[rev-vdW-DF2] NiSn2 [Fm-3m, No. 225], Sn_Ni⁰, supercell of 24 atoms, under tin-rich conditions (remark: doubtful: it includes the strain energy of another functional's geometry): formation energy = 2.34 eV
[MS-B86bl] B2Fe2OsZr [Cmmm, No. 65]: density of states within about 0.4 eV of the Fermi level = 0.587 states/eV per atom, spin polarisation near the Fermi level = -39.67 %, largest spin moment on one atom = 1.414 μB
[PBEsol+DMFT] B2CoIr5Mg2 [P4/mbm, No. 127], V_Co⁰, 40-atom simulation cell: largest lasting moment of a d shell in the paramagnet = 1.845 μB, largest instantaneous moment of a d shell = 2.088 μB
[DFT-LDA] potassium cyanide(001) surface [Pmmn, No. 59], 10.5 Å thick layer: electron affinity = 2.05 eV